Computed values

cubic SrBaAgBi in #216 by HSE06 => computed band gap 0.26 eV
orthorhombic PdNi₂AgSn₂ in #65 by HSE12s => computed band gap 0.00 eV
tetragonal Ca₂GaSbO₆ in #87 by r2SCAN => computed band gap 3.07 eV
Hg3Zn3Se4Te2 in Cm, at 2 GPa by HSE06 => computed band gap 0.86 eV
β-MoSi₂ in #180, (10-10) in-plane biaxial strain of -2.4% by B1WC => computed band gap 0.64 eV
S in Cmcm, at 2 GPa by LDA => computed band gap 1.04 eV [experiment: S (Fddd) at ambient pressure: band gap = 2.6 eV (300 K)]
rhombohedral ordered Sc₀.₅In₀.₅N in #160, (0001) in-plane biaxial strain of -1.5% by PBEsol => computed band gap 1.29 eV
PdInSn in Ima2 by HSE06 => computed band gap 0.00 eV
monoclinic BiNbO₄ in #15, (001) in-plane biaxial strain of -1% by SCAN => computed band gap 2.88 eV [experiment: unstrained BiNbO4 (phase not stated): band gap = 2.6 eV]
cubic Zr₂VMo in #225 by HSE06 (remark: not the ground state) => computed band gap 0.00 eV
L21 ScPd₂In by HISS => computed band gap 0.00 eV
Ba4Au in Pm-3m by r2SCAN+D3(BJ)-ATM => computed band gap 0.00 eV
vacancy-ordered double perovskite Cs2HfBr6 in Fm-3m by HISS => computed band gap 5.04 eV
tetragonal BeMg₃S₄ in #121 by HSE06 => computed band gap 4.53 eV
orthorhombic ordered Ga₀.₆Al₀.₄P₀.₆Sb₀.₄ in #44 by HSE06 => computed band gap 1.05 eV
orthorhombic In₃P₂As in #44 by r2SCAN+SOC => computed band gap 0.63 eV